HgPbSTe (P4/mmm, no. 123) was studied in SCAN (remark: doubtful: it includes the strain energy of another functional's geometry), where its formation energy per atom equals -0.24 eV atom⁻¹. Within PBE+D3, BiAsN2F2 (C2/c, no. 15) (under +3% shear between [001] and [010]) (remark: doubtful: the k-points may have missed a band edge, or a crossing of bands) is found to have a CBM effective mass of 0.79 m_e. Ga2BP3 (Imm2, no. 44) ((001) biaxial strain, ε = +3%) was studied in PBEsol+D3(BJ), where its CBM effective mass equals 0.33 m_e. Mn4ZnCoO8 (F-43m, no. 216) was studied in r2SCAN, where its total magnetic moment per atom equals 0.93 Bohr magnetons per atom.